Relaxed structures from a DFT study of these cases:
- an O vacancy with added Cl near the interface of Al2O3 on As-terminated In0.5Ga0.5As(001)
- an O vacancy near the interface of Al2O3 on As-terminated In0.5Ga0.5As(001)

They can include metastable forms and reference structures, such as a clean host or a free molecule. Learned potentials proposed many of the starting structures, and made any amorphous part.

A periodic cell (Al58As56ClGa24H4In24O80, charge +1), relaxed in HSE06:
247
Lattice="11.849 0 0 0 11.7451 0 -0.5169 -0.4714 31.2563" pbc="T T T"
As 0.915 0.711 0.218
As 4.154 4.704 0.205
As 7.973 2.086 0.26
As 8.115 7.736 0.269
As 10.643 4.801 0.391
H 5.257 5.728 0.423
As 0.649 6.471 0.51
As 3.456 9.319 0.642
As 9.596 9.678 0.653
In 11.8 2.731 1.558
In 5.784 8.712 1.555
Ga 2.642 11.445 1.597
Ga 8.526 -0.012 1.747
In 5.71 2.909 1.683
Ga 8.995 5.905 1.846
Ga 2.617 5.694 1.894
In 11.679 8.581 1.888
As 4.099 1.275 3.001
As 10.087 1.365 3.103
As 7.373 4.386 3.097
As 4.183 7.168 3.165
As 7.246 10.155 3.197
As 1.407 4.091 3.282
As 1.383 10.105 3.289
As 10.126 7.25 3.502
Ga 8.679 2.802 4.561
In 5.644 11.634 4.627
Ga 2.834 2.691 4.659
In 5.7 5.686 4.669
Ga 2.796 8.607 4.656
Ga 8.638 8.719 4.75
In 11.577 11.584 4.651
In 11.708 5.611 4.759
As 1.404 1.258 6.105
As 7.308 1.331 6.06
As 4.16 4.171 6.139
As 10.014 4.197 6.139
As 1.437 7.152 6.146
As 7.265 7.193 6.136
As 4.116 10.119 6.121
As 10.03 10.147 6.18
In 5.748 2.738 7.617
In 11.657 2.735 7.567
Ga 2.777 5.662 7.572
Ga 8.653 5.716 7.569
In 11.649 8.621 7.586
In 5.699 8.663 7.613
Ga 2.742 11.547 7.596
Ga 8.655 11.622 7.574
As 10.05 1.292 9.042
As 1.385 4.225 9.033
As 4.12 7.136 9.036
As 10.02 7.17 9.048
As 7.31 10.142 9.049
As 4.128 1.265 9.062
As 7.308 4.255 9.067
As 1.384 10.088 9.072
Ga 2.753 2.755 10.484
Ga 8.7 2.776 10.48
In 5.684 5.695 10.539
In 11.589 5.656 10.485
Ga 2.745 8.572 10.494
Ga 8.665 8.668 10.513
In 11.633 11.569 10.519
In 5.734 11.573 10.552
As 1.327 7.115 11.938
As 4.162 10.013 11.937
As 1.362 1.341 11.96
As 7.341 1.355 11.977
As 4.113 4.183 12.004
As 10.052 4.168 12.004
As 7.277 7.188 11.977
As 10.045 10.122 12.005
Ga 2.782 11.543 13.251
Ga 8.736 -0.059 13.44
Ga 2.625 5.594 13.387
Ga 8.628 5.661 13.356
In -0.22 8.597 13.43
In 5.768 2.778 13.503
In 5.725 8.62 13.535
In -0.202 2.751 13.551
As 1.368 10.218 14.731
As 4.117 1.198 14.765
As 3.938 7.087 14.808
As 9.976 7.068 14.821
As 7.383 10.231 14.87
As 7.29 4.356 15.009
As 10.095 1.306 15.106
As 1.375 4.186 15.079
Ga 2.698 8.747 16.151
Ga 8.851 8.764 16.213
In 5.66 -0.165 16.353
Ga 2.727 2.447 16.381
Ga 8.667 2.874 16.442
In 5.372 5.608 16.39
In 11.544 5.718 16.424
In -0.113 11.481 16.541
As 6.554 7.854 17.29
As 0.676 7.939 17.454
As 4.606 9.51 17.632
As 2.091 0.485 17.74
As 4.491 3.49 17.698
H 8.423 0.305 17.776
As 7.314 1.338 17.826
As 10.616 9.465 17.858
As 10.079 4.413 18.186
H 1.057 7.687 18.896
Al 2.974 3.966 19.406
Cl 6.841 5.345 19.396
Al 5.949 8.44 19.473
O 9.609 -0.228 19.75
O 1.378 4.679 19.756
Al -0.146 3.702 19.861
Al 1.596 1.035 20.039
O 0.014 1.928 19.974
Al 9.065 5.774 19.986
O 6.83 9.789 20.142
O 4.585 0.406 20.335
Al 7.49 1.766 20.266
O 9.352 7.416 20.298
Al 10.409 1.055 20.522
O 2.751 2.479 20.497
Al 8.364 10.656 20.528
O 9.158 2.357 20.553
O 3.754 5.176 20.561
Al 4.469 2.02 20.771
O 6.093 2.77 20.758
Al 5.317 5.861 20.945
O 5.215 7.628 20.919
Al 5.718 11.021 20.868
Al 2.064 5.838 21.039
O 7.25 0.212 21.119
O 1.243 -0.106 21.301
O 2.579 7.508 21.396
O 11.16 3.871 21.585
O 8.782 5.012 21.608
O 0.347 6.403 21.657
Al 9.988 8.238 21.662
O -0.206 8.951 21.891
O 9.18 9.848 21.867
Al 9.354 3.366 22.032
Al 3.938 8.481 22.081
O 4.76 10.117 22.099
O 10.545 0.747 22.295
O 6.237 5.237 22.347
Al 1.095 7.849 22.417
Al 0.759 10.427 22.391
O 4.359 2.744 22.484
Al 6.166 3.399 22.463
O 1.968 4.804 22.529
O 7.802 2.638 22.668
Al 0.165 4.986 22.662
Al 2.721 3.294 22.9
Al 7.965 5.956 22.921
O 9.303 7.214 22.999
O 2.113 9.389 22.966
Al 9.781 10.838 23.219
Al 11.433 1.861 23.36
O 1.254 2.468 23.366
O 5.907 0.823 23.726
O 10.132 3.04 23.683
O 4.117 7.749 23.724
Al 4.815 11.037 23.672
O -0.371 10.737 23.824
O 8.519 0.049 24.003
Al 7.514 1.5 23.991
O 1.233 7.394 24.133
O 3.572 0.558 24.182
O 7.105 7.104 24.223
O 6.077 3.246 24.291
O 8.32 4.896 24.386
O -0.394 5.209 24.351
O 6.172 10.1 24.428
Al 4.664 1.994 24.476
O 9.092 9.481 24.53
Al 8.831 7.76 24.628
Al 2.62 8.595 24.619
O 3.245 3.343 24.676
Al 5.417 7.229 24.794
Al 9.963 4.326 24.923
O 3.799 9.997 24.894
O -0.02 1.398 25.033
Al 7.772 10.5 25
Al 6.689 4.673 25.127
Al 1.518 2.389 25.276
O 5.127 5.534 25.294
Al 0.808 6.159 25.347
Al -0.112 -0.29 25.422
Al 3.053 -0.272 25.729
O 7.909 1.693 25.79
Al 3.617 4.666 25.86
O 1.389 10.743 25.938
O 2.462 5.923 25.95
O 9.593 7.017 25.964
Al 5.377 9.883 26.046
O 2.48 1.318 26.331
O 4.97 2.009 26.281
O 0.985 3.679 26.289
O 5.363 8.124 26.327
O 2.271 8.452 26.36
O 10.33 0.053 26.494
O 9.864 3.475 26.46
Al 9.54 1.687 26.61
O 7.169 10.271 26.63
Al 6.585 2.352 26.782
O 6.837 4.115 26.76
O 0.301 6.757 26.932
O 4.461 11.146 26.909
Al 10.578 7.591 27.278
O 11.167 9.282 27.286
Al 1.159 9.569 27.369
O 3.531 3.883 27.48
Al 2.15 6.993 27.516
Al 3.523 2.064 27.578
Al 1.128 3.675 28.018
Al 10.659 10.856 28.016
Al 5.223 7.633 28.06
Al 9.712 3.719 28.331
O 3.855 6.537 28.253
Al 7.737 10.024 28.297
O 9.401 1.943 28.376
O 6.929 2.028 28.438
Al 6.779 4.87 28.358
O 6.61 6.603 28.429
O 8.458 8.469 28.378
O 0.507 11.157 28.367
O 1.89 2.156 28.659
O 11.372 4.117 28.701
O 1.696 5.326 28.713
O 1.791 8.465 28.685
Al 4.785 11.238 28.678
O 8.482 4.929 28.764
O 4.726 9.172 28.791
O 9.085 11.129 28.751
O 4.49 1.356 28.922
O 10.356 6.768 28.854
Al 3.646 4.91 29.005
O 6.58 11.173 29.037
Al 8.462 6.87 29.122
Al 8.025 0.814 29.231
O 5.457 4.114 29.228
O 3.011 11.056 29.208
Al 1.583 0.474 29.375
Al -0.076 5.747 29.364
Al 3.085 9.29 29.603
Al 5.706 2.375 29.72
H 9.507 9.414 30.483

A periodic cell (Al58As56ClGa24H4In24O80, net moment 1 μB), relaxed in HSE06:
247
Lattice="11.849 0 0 0 11.7451 0 -0.5169 -0.4714 31.2563" pbc="T T T"
As 0.925 0.725 0.21
As 7.966 2.08 0.248
As 4.153 4.707 0.198
As 8.112 7.732 0.264
As 10.637 4.804 0.391
H 5.254 5.733 0.418
As 0.644 6.474 0.502
As 3.451 9.322 0.63
As 9.588 9.678 0.653
In 11.794 2.733 1.561
In 5.777 8.71 1.555
Ga 2.641 11.448 1.594
Ga 8.517 -0.011 1.746
In 5.707 2.918 1.678
Ga 2.613 5.696 1.888
Ga 8.992 5.908 1.85
In 11.674 8.583 1.888
As 4.096 1.281 3.003
As 10.08 1.364 3.106
As 7.368 4.389 3.102
As 4.175 7.17 3.168
As 7.237 10.156 3.2
As 1.402 4.097 3.285
As 1.378 10.11 3.29
As 10.121 7.254 3.507
Ga 8.673 2.804 4.57
In 5.637 11.639 4.635
Ga 2.828 2.697 4.667
In 5.694 5.691 4.68
Ga 2.789 8.613 4.664
In 11.571 11.588 4.662
In 11.703 5.615 4.769
Ga 8.631 8.722 4.76
As 1.396 1.266 6.116
As 7.299 1.336 6.069
As 10.008 4.2 6.149
As 4.109 10.124 6.131
As 4.152 4.177 6.151
As 1.43 7.159 6.156
As 7.258 7.199 6.151
As 10.022 10.152 6.193
In 5.74 2.743 7.636
In 11.649 2.742 7.59
Ga 2.769 5.67 7.591
Ga 8.648 5.719 7.588
In 11.641 8.624 7.606
In 5.69 8.67 7.635
Ga 2.736 11.555 7.613
Ga 8.643 11.627 7.593
As 4.12 1.273 9.082
As 10.037 1.298 9.059
As 1.375 4.237 9.054
As 7.299 4.26 9.084
As 4.107 7.144 9.057
As 10.015 7.17 9.067
As 1.375 10.095 9.086
As 7.298 10.152 9.072
Ga 2.746 2.768 10.512
Ga 8.687 2.781 10.511
In 11.585 5.665 10.528
Ga 2.732 8.582 10.527
Ga 8.657 8.672 10.536
In 11.621 11.572 10.54
In 5.675 5.703 10.563
In 5.72 11.581 10.59
As 1.347 1.349 11.972
As 7.329 1.363 12.011
As 4.106 4.197 12.03
As 10.037 4.174 12.033
As 1.318 7.132 11.981
As 7.265 7.199 11.994
As 4.142 10.022 11.971
As 10.041 10.119 12.023
Ga 2.751 -0.191 13.289
Ga 2.639 5.624 13.435
Ga 8.613 5.676 13.391
Ga 8.724 -0.073 13.47
In 5.76 2.799 13.547
In 11.612 8.61 13.491
In -0.217 2.743 13.58
In 5.715 8.626 13.573
As 4.104 1.205 14.779
As 1.358 10.225 14.793
As 3.936 7.121 14.874
As 9.938 7.091 14.865
As 7.366 10.233 14.901
As 7.275 4.382 15.041
As 10.081 1.29 15.123
As 1.359 4.202 15.083
Ga 2.784 8.852 16.248
Ga 8.732 8.718 16.308
In 5.586 -0.224 16.38
Ga 2.71 2.467 16.382
In 11.542 5.743 16.438
Ga 8.698 2.91 16.464
In 5.4 5.675 16.467
In -0.149 11.472 16.609
As 0.697 7.949 17.477
As 6.471 7.923 17.493
As 4.477 3.499 17.692
H 8.388 0.318 17.754
As 2.075 0.514 17.762
As 7.283 1.359 17.776
As 4.591 9.577 17.836
As 10.583 9.412 17.917
As 10.048 4.478 18.187
H 1.024 7.637 18.921
Al 2.99 3.957 19.429
Cl 6.878 5.208 19.375
O 9.636 -0.166 19.73
O 1.415 4.7 19.768
Al -0.146 3.784 19.86
Al 6.867 8.056 19.863
O 0.018 2 19.966
Al 1.577 1.069 20.057
Al 9.2 5.904 20.084
O 6.938 9.782 20.11
Al 7.482 1.794 20.201
O 4.521 0.373 20.344
Al 10.423 1.116 20.511
O 9.146 2.392 20.535
O 8.477 7.526 20.507
Al 8.378 10.753 20.518
O 2.754 2.497 20.589
O 3.798 5.157 20.576
Al 5.684 10.935 20.695
Al 4.476 1.979 20.8
O 6.078 2.761 20.759
Al 5.406 5.735 20.921
O 7.184 0.239 21.025
O 5.506 7.498 21.009
Al 2.138 5.858 21.059
O 1.166 -0.082 21.286
O 2.694 7.537 21.407
O 11.177 3.896 21.6
O 8.799 5.022 21.629
O 0.457 6.425 21.634
Al 9.888 8.249 21.607
O 9.172 9.896 21.845
O -0.259 8.937 21.857
Al 9.36 3.377 22.029
Al 4.188 8.348 21.997
O 4.816 10.05 22.033
O 10.522 0.788 22.284
O 6.264 5.163 22.38
Al 1.13 7.898 22.388
Al 0.689 10.438 22.368
O 4.393 2.694 22.517
Al 6.19 3.348 22.475
O 2.004 4.785 22.53
Al 0.203 5.026 22.643
O 7.822 2.616 22.67
Al 2.726 3.246 22.835
Al 7.964 5.963 22.909
O 9.334 7.213 22.989
O 1.99 9.438 23.02
Al 9.765 10.853 23.214
Al 11.429 1.878 23.353
O 1.266 2.435 23.353
Al 4.833 11.005 23.604
O 5.921 0.791 23.734
O 10.132 3.051 23.686
O 4.163 7.752 23.698
O 11.443 10.77 23.816
O 8.509 0.047 24.006
Al 7.513 1.502 24.003
O 3.579 0.533 24.137
O 1.284 7.35 24.091
O 7.123 7.114 24.205
O 6.115 3.197 24.313
O -0.374 5.215 24.334
O 8.332 4.91 24.391
O 6.174 10.061 24.396
Al 4.665 1.966 24.452
O 9.09 9.48 24.516
Al 8.852 7.758 24.612
Al 2.622 8.604 24.558
O 3.25 3.325 24.652
Al 5.438 7.22 24.784
Al 9.979 4.341 24.91
O 3.809 9.988 24.858
O -0.034 1.426 25.038
Al 7.76 10.487 24.977
Al 6.706 4.654 25.111
Al 1.532 2.397 25.248
O 5.147 5.518 25.269
Al 0.848 6.145 25.318
Al -0.111 -0.269 25.405
Al 3.055 -0.282 25.683
O 7.928 1.69 25.798
Al 3.633 4.646 25.828
O 2.496 5.918 25.945
O 1.384 10.756 25.926
O 9.604 7.018 25.956
Al 5.365 9.873 26.01
O 2.489 1.312 26.296
O 4.974 1.986 26.268
O 1.005 3.687 26.27
O 5.368 8.115 26.319
O 2.273 8.458 26.316
O 10.34 0.052 26.491
O 9.878 3.487 26.451
Al 9.563 1.693 26.594
O 7.157 10.271 26.609
Al 6.589 2.347 26.764
O 6.839 4.111 26.754
O 0.329 6.745 26.907
O 4.449 11.126 26.887
Al 10.614 7.575 27.252
O 11.176 9.272 27.274
Al 1.168 9.57 27.336
Al 3.531 2.055 27.546
O 3.548 3.875 27.46
Al 2.176 7.005 27.477
Al 1.135 3.671 27.999
Al 10.663 10.845 28.001
Al 5.235 7.632 28.051
O 3.863 6.54 28.247
Al 9.72 3.724 28.311
Al 7.73 10.032 28.275
O 9.41 1.948 28.364
O 6.934 2.035 28.427
Al 6.784 4.862 28.351
O 6.616 6.595 28.423
O 8.437 8.476 28.389
O 0.509 11.146 28.364
O 1.892 2.146 28.632
O -0.468 4.115 28.692
O 1.709 5.31 28.709
O 1.809 8.467 28.652
O 9.087 11.128 28.734
Al 4.785 11.235 28.652
O 8.49 4.93 28.756
O 10.37 6.768 28.832
O 4.735 9.169 28.786
O 4.49 1.352 28.901
Al 3.645 4.907 28.983
O 6.58 11.183 29.016
Al 8.465 6.87 29.104
Al 8.034 0.821 29.21
O 5.459 4.112 29.225
O 3.017 11.054 29.201
Al -0.061 5.745 29.349
Al 1.587 0.47 29.356
Al 3.091 9.289 29.587
Al 5.706 2.368 29.701
H 9.494 9.419 30.482

A periodic cell (Al58As56ClGa24H4In24O80, net moment 1 μB), relaxed in HSE06:
247
Lattice="11.849 0 0 0 11.7451 0 -0.5169 -0.4714 31.2563" pbc="T T T"
As 0.944 0.737 0.206
As 7.988 2.1 0.226
As 4.178 4.724 0.195
As 8.122 7.737 0.26
As 10.647 4.812 0.389
H 5.278 5.75 0.423
As 0.654 6.481 0.496
As 3.476 9.338 0.626
As 9.597 9.683 0.649
In 11.807 2.743 1.557
In 5.794 8.719 1.555
Ga 2.657 11.459 1.592
Ga 8.531 0.001 1.734
In 5.725 2.926 1.664
Ga 9.002 5.916 1.849
Ga 2.626 5.707 1.881
In 11.684 8.588 1.884
As 4.111 1.293 3
As 10.089 1.375 3.103
As 7.377 4.395 3.102
As 4.183 7.181 3.168
As 7.251 10.17 3.198
As 1.414 4.108 3.281
As 1.387 10.118 3.285
As 10.129 7.263 3.507
Ga 8.679 2.81 4.57
In 5.643 11.643 4.634
Ga 2.834 2.704 4.663
In 5.698 5.695 4.676
Ga 2.793 8.62 4.664
In 11.576 11.591 4.658
In 11.708 5.62 4.767
Ga 8.637 8.73 4.759
As 1.399 1.272 6.114
As 7.302 1.342 6.072
As 7.26 7.204 6.15
As 4.111 10.132 6.133
As 4.154 4.183 6.152
As 10.011 4.207 6.151
As 1.431 7.165 6.158
As 10.025 10.159 6.194
Ga 8.643 -0.114 7.595
In 5.737 2.746 7.637
In 11.649 2.743 7.59
Ga 2.767 5.673 7.592
Ga 8.646 5.724 7.591
In 11.638 8.627 7.608
In 5.689 8.672 7.635
Ga 2.733 11.56 7.616
As 4.115 1.278 9.088
As 10.034 1.302 9.064
As 1.372 4.237 9.057
As 7.293 4.262 9.089
As 4.104 7.146 9.06
As 10.01 7.178 9.074
As 1.37 10.099 9.091
As 7.294 10.156 9.076
Ga 2.738 2.77 10.521
Ga 8.676 2.778 10.514
In 11.577 5.663 10.527
Ga 2.725 8.581 10.528
Ga 8.649 8.678 10.546
In 11.612 11.572 10.546
In 5.667 5.703 10.569
In 5.711 11.582 10.594
As 1.335 1.348 11.983
As 7.321 1.359 12.022
As 4.095 4.2 12.043
As 10.023 4.175 12.034
As 1.306 7.13 11.982
As 7.257 7.199 12.003
As 4.132 10.02 11.972
As 10.029 10.129 12.04
Ga 2.736 -0.201 13.294
Ga 2.621 5.625 13.446
Ga 8.604 5.673 13.399
Ga 8.706 -0.071 13.498
In 11.598 8.602 13.492
In 11.609 2.743 13.582
In 5.745 2.792 13.553
In 5.704 8.628 13.576
As 4.096 1.188 14.78
As 1.335 10.216 14.8
As 3.916 7.136 14.875
As 9.923 7.089 14.876
As 7.354 10.22 14.926
As 7.253 4.389 15.05
As 1.33 4.198 15.088
As 10.059 1.312 15.157
Ga 8.71 8.696 16.338
Ga 2.772 8.86 16.265
In 5.576 -0.23 16.398
Ga 2.676 2.444 16.365
Ga 8.64 2.919 16.494
In 5.361 5.677 16.463
In 11.522 5.744 16.453
In -0.178 11.459 16.618
As 0.683 7.943 17.497
As 6.469 7.888 17.551
As 2.061 0.476 17.738
As 4.429 3.499 17.653
H 8.386 0.316 17.763
As 7.27 1.344 17.813
As 10.559 9.393 17.944
As 4.589 9.567 17.857
As 10.013 4.528 18.236
H 1.01 7.628 18.941
Cl 6.748 5.06 19.318
Al 2.947 3.934 19.401
O 9.637 -0.206 19.749
O 1.36 4.672 19.755
O 0.007 1.959 19.936
Al -0.182 3.738 19.873
Al 1.583 1.05 20.029
Al 6.669 8.032 19.964
Al 8.899 5.87 20.072
Al 7.483 1.754 20.25
O 6.939 9.737 20.164
O 4.548 0.351 20.34
Al 10.423 1.082 20.523
O 9.152 2.356 20.541
O 2.75 2.459 20.502
Al 8.402 10.689 20.548
O 3.724 5.127 20.555
Al 5.701 10.922 20.741
Al 4.45 1.953 20.81
O 6.062 2.705 20.773
Al 5.314 5.741 20.906
O 7.904 7.16 20.916
Al 2.069 5.831 21.033
O 5.258 7.505 20.969
O 7.216 0.189 21.065
O 1.239 -0.079 21.296
O 2.611 7.497 21.4
O 11.188 3.836 21.62
O 8.821 4.959 21.604
O 0.371 6.424 21.648
Al 10.085 8.214 21.629
O 9.246 9.822 21.838
O -0.146 8.975 21.877
Al 9.355 3.343 22.04
Al 4.04 8.396 22.026
O 4.8 10.056 22.057
O 10.556 0.783 22.295
O 6.222 5.167 22.318
Al 1.143 7.865 22.422
Al 0.798 10.447 22.392
O 4.35 2.701 22.507
Al 6.185 3.362 22.458
O 1.957 4.795 22.529
O 7.81 2.589 22.651
Al 0.156 5.016 22.654
Al 7.936 6.141 22.662
Al 2.723 3.295 22.907
O 9.489 7.189 22.979
O 2.108 9.404 23
Al 9.818 10.797 23.22
Al 11.428 1.901 23.366
O 1.276 2.443 23.394
Al 4.843 11.008 23.62
O 5.927 0.795 23.721
O 10.111 3.052 23.702
O 4.146 7.75 23.709
O -0.339 10.768 23.817
O 8.536 0.003 23.975
Al 7.54 1.456 23.968
O 3.591 0.539 24.148
O 7.153 7.216 24.073
O 1.278 7.363 24.127
O 6.098 3.223 24.283
O 8.322 4.995 24.313
O -0.376 5.21 24.348
Al 4.678 1.979 24.443
O 6.196 10.069 24.398
O 9.143 9.449 24.509
Al 8.904 7.712 24.566
Al 2.659 8.588 24.593
O 3.269 3.363 24.673
Al 5.492 7.267 24.734
Al 9.927 4.395 24.883
O 3.833 9.995 24.881
Al 6.737 4.677 25.045
Al 7.8 10.447 24.967
O -0.054 1.447 25.066
O 5.195 5.567 25.239
Al 1.525 2.413 25.277
Al 0.856 6.119 25.338
Al -0.088 -0.261 25.411
Al 3.078 -0.269 25.696
O 7.956 1.693 25.752
Al 3.691 4.691 25.828
O 2.518 5.932 25.947
O 1.409 10.768 25.934
O 9.615 7.002 25.955
Al 5.397 9.89 26.018
O 2.503 1.33 26.302
O 4.997 1.998 26.255
O 1.011 3.716 26.285
O 5.411 8.127 26.297
O 2.296 8.469 26.34
O 9.872 3.52 26.423
O 10.346 0.04 26.477
Al 9.601 1.71 26.544
O 7.193 10.277 26.604
Al 6.622 2.366 26.72
O 6.862 4.13 26.703
O 0.345 6.745 26.922
O 4.481 11.151 26.888
Al 10.625 7.579 27.246
O 11.197 9.275 27.277
Al 1.186 9.579 27.349
Al 3.562 2.079 27.536
O 3.586 3.898 27.451
Al 2.193 7.011 27.488
Al 1.151 3.688 28.012
Al 5.262 7.643 28.028
Al 10.679 10.853 27.995
O 3.889 6.552 28.24
O 9.442 1.957 28.321
Al 9.736 3.738 28.272
Al 6.808 4.87 28.307
Al 7.752 10.045 28.275
O 6.964 2.054 28.387
O 6.64 6.603 28.401
O 8.453 8.489 28.393
O 0.525 11.161 28.361
O 1.918 2.167 28.633
Al 4.81 11.26 28.649
O -0.458 4.131 28.689
O 8.507 4.936 28.736
O 1.732 5.322 28.714
O 1.826 8.476 28.667
O 9.11 11.139 28.738
O 10.377 6.78 28.83
O 4.76 9.178 28.769
O 4.516 1.374 28.894
Al 3.68 4.919 28.978
O 6.602 11.203 29.006
Al 8.476 6.875 29.092
Al 8.066 0.845 29.178
O 5.492 4.128 29.207
O 3.041 11.069 29.194
Al -0.049 5.762 29.339
Al 1.61 0.485 29.351
Al 3.121 9.301 29.581
Al 5.745 2.386 29.673
H 9.504 9.426 30.479

A periodic cell (Al58As56ClGa24H4In24O80, charge -1), relaxed in HSE06:
247
Lattice="11.849 0 0 0 11.7451 0 -0.5169 -0.4714 31.2563" pbc="T T T"
As 0.946 0.742 0.213
As 7.992 2.109 0.207
As 4.184 4.732 0.194
As 8.121 7.734 0.263
As 10.65 4.823 0.39
H 5.279 5.763 0.416
As 0.658 6.489 0.483
As 3.479 9.346 0.635
As 9.598 9.682 0.644
In 11.809 2.753 1.556
In 5.8 8.72 1.556
Ga 2.663 11.469 1.596
Ga 8.534 0.008 1.719
In 5.734 2.937 1.651
Ga 2.629 5.717 1.874
Ga 9.007 5.922 1.854
In 11.691 8.594 1.876
As 4.122 1.304 2.995
As 10.09 1.38 3.096
As 7.382 4.4 3.101
As 4.187 7.186 3.167
As 7.257 10.18 3.192
As 1.42 4.117 3.277
As 1.39 10.124 3.283
As 10.138 7.273 3.506
Ga 8.684 2.816 4.569
In 5.651 11.652 4.631
Ga 2.842 2.714 4.659
In 5.704 5.702 4.676
Ga 2.799 8.627 4.663
In 11.58 11.601 4.654
In 11.715 5.628 4.766
Ga 8.643 8.741 4.755
As 1.406 1.281 6.107
As 7.309 1.35 6.069
As 4.161 4.19 6.148
As 10.019 4.214 6.147
As 7.268 7.214 6.144
As 4.119 10.14 6.128
As 1.439 7.173 6.155
As 10.032 10.168 6.19
Ga 8.652 -0.105 7.595
In 5.745 2.755 7.638
In 11.658 2.752 7.591
Ga 2.776 5.681 7.592
Ga 8.655 5.733 7.59
In 11.646 8.637 7.608
In 5.698 8.682 7.636
Ga 2.742 11.569 7.613
As 4.124 1.286 9.083
As 10.043 1.31 9.06
As 1.382 4.248 9.053
As 7.302 4.273 9.084
As 4.115 7.153 9.055
As 10.019 7.186 9.07
As 1.379 10.109 9.085
As 7.306 10.165 9.072
Ga 2.75 2.78 10.522
Ga 8.686 2.79 10.515
In 11.587 5.674 10.53
Ga 2.736 8.59 10.526
In 11.622 11.581 10.55
In 5.727 -0.151 10.594
In 5.678 5.714 10.575
Ga 8.66 8.687 10.55
As 1.346 1.361 11.976
As 7.331 1.374 12.019
As 4.11 4.206 12.04
As 10.029 4.189 12.028
As 1.32 7.141 11.977
As 7.269 7.209 12.002
As 4.151 10.025 11.959
As 10.039 10.137 12.038
Ga 2.759 -0.191 13.279
Ga 2.637 5.634 13.447
Ga 8.611 5.683 13.413
Ga 8.72 -0.053 13.503
In 11.608 8.608 13.498
In 5.765 2.808 13.57
In 11.614 2.756 13.58
In 5.714 8.636 13.583
As 4.104 1.2 14.771
As 1.363 10.227 14.771
As 3.94 7.133 14.874
As 9.939 7.095 14.88
As 7.362 10.235 14.918
As 1.334 4.215 15.073
As 7.275 4.393 15.065
As 10.061 1.337 15.15
Ga 2.784 8.863 16.249
Ga 8.727 8.718 16.337
In 5.587 -0.208 16.401
Ga 2.671 2.456 16.353
In 5.393 5.688 16.493
In 11.513 5.723 16.479
Ga 8.7 2.972 16.557
In -0.164 11.474 16.574
As 0.692 7.955 17.46
As 4.407 3.51 17.64
As 6.492 7.906 17.559
As 2.065 0.483 17.718
H 8.39 0.326 17.753
As 7.283 1.362 17.804
As 4.6 9.575 17.835
As 10.59 9.436 17.903
As 9.984 4.562 18.254
H 1.028 7.675 18.91
Cl 6.675 5.061 19.312
Al 2.952 3.938 19.419
O 9.615 -0.214 19.742
O 1.357 4.662 19.768
O -0.003 1.941 19.922
Al -0.191 3.725 19.854
Al 1.577 1.044 20.015
Al 6.615 8.011 19.991
Al 7.478 1.741 20.248
Al 9.137 6.164 20.225
O 6.926 9.718 20.176
O 4.544 0.329 20.335
Al 10.408 1.07 20.518
O 9.144 2.348 20.538
O 2.748 2.448 20.507
O 3.717 5.112 20.587
Al 8.402 10.659 20.558
Al 4.442 1.927 20.816
O 6.049 2.675 20.782
Al 5.702 10.909 20.752
Al 5.328 5.744 20.903
O 5.161 7.515 20.941
O 7.691 7.081 21.018
O 7.216 0.174 21.07
Al 2.066 5.815 21.059
O 1.263 -0.089 21.286
O 2.584 7.488 21.418
O 11.194 3.81 21.612
O 8.844 4.991 21.606
Al 10.132 8.157 21.551
O 0.375 6.405 21.682
O 9.263 9.795 21.829
O -0.123 8.975 21.868
Al 9.342 3.371 22.014
Al 4.003 8.397 22.034
O 4.792 10.052 22.07
O 10.565 0.762 22.283
O 6.18 5.146 22.354
Al 1.13 7.855 22.437
Al 0.806 10.439 22.378
O 4.34 2.663 22.521
Al 6.173 3.353 22.456
O 7.805 2.594 22.647
O 1.945 4.767 22.551
Al 7.901 6.15 22.642
Al 0.142 4.991 22.658
Al 2.711 3.264 22.9
O 9.468 7.199 22.984
O 2.12 9.401 23.006
Al 9.817 10.742 23.219
Al 11.411 1.892 23.35
O 1.27 2.404 23.4
Al 4.842 10.997 23.626
O 5.931 0.781 23.727
O 10.101 3.05 23.685
O 4.128 7.746 23.723
O -0.334 10.753 23.814
Al 7.552 1.437 23.944
O 8.543 -0.018 23.964
O 7.132 7.194 24.114
O 3.591 0.526 24.158
O 1.261 7.377 24.151
O 6.086 3.212 24.29
O 8.311 4.984 24.32
Al 4.676 1.969 24.434
O -0.381 5.198 24.357
O 6.192 10.059 24.407
O 9.14 9.439 24.531
Al 8.894 7.696 24.561
Al 2.653 8.586 24.6
O 3.252 3.345 24.676
Al 5.472 7.259 24.745
Al 9.91 4.389 24.864
O 3.829 9.987 24.896
Al 6.718 4.687 25.022
Al 7.798 10.44 24.97
O -0.091 1.448 25.072
Al 1.511 2.399 25.275
O 5.168 5.559 25.25
Al 0.84 6.119 25.341
Al -0.096 -0.269 25.399
Al 3.073 -0.278 25.701
O 7.967 1.685 25.732
Al 3.671 4.677 25.821
O 1.398 10.762 25.942
O 2.5 5.921 25.957
O 9.606 7.001 25.965
Al 5.392 9.884 26.023
O 2.489 1.317 26.307
O 4.991 1.984 26.254
O 1.005 3.695 26.294
O 5.397 8.123 26.311
O 9.872 3.517 26.41
O 2.292 8.464 26.353
O 10.342 0.019 26.476
Al 9.619 1.702 26.514
O 7.187 10.278 26.61
Al 6.625 2.367 26.682
O 6.855 4.131 26.686
O 0.339 6.731 26.942
O 4.473 11.142 26.9
Al 10.618 7.572 27.246
O 11.194 9.264 27.292
Al 1.18 9.573 27.356
Al 3.563 2.069 27.527
O 3.579 3.887 27.45
Al 2.19 7.005 27.49
Al 1.147 3.674 28.017
Al 5.256 7.637 28.035
Al 10.674 10.846 27.993
Al 9.732 3.733 28.244
O 3.882 6.546 28.248
O 9.447 1.949 28.299
Al 6.803 4.86 28.289
Al 7.743 10.044 28.279
O 6.964 2.048 28.357
O 6.634 6.593 28.407
O 8.432 8.487 28.411
O 0.518 11.153 28.373
O 1.915 2.157 28.642
O -0.467 4.126 28.686
O 8.502 4.923 28.727
O 1.731 5.305 28.721
O 1.821 8.47 28.678
O 9.107 11.134 28.74
Al 4.807 11.256 28.655
O 10.364 6.776 28.833
O 4.757 9.17 28.785
O 4.512 1.368 28.895
Al 3.676 4.908 28.972
O 6.598 11.204 29.013
Al 8.465 6.866 29.087
Al 8.072 0.85 29.153
O 5.492 4.119 29.199
O 3.038 11.063 29.205
Al -0.054 5.761 29.32
Al 1.606 0.479 29.353
Al 5.755 2.378 29.647
Al 3.118 9.295 29.587
H 9.502 9.417 30.472
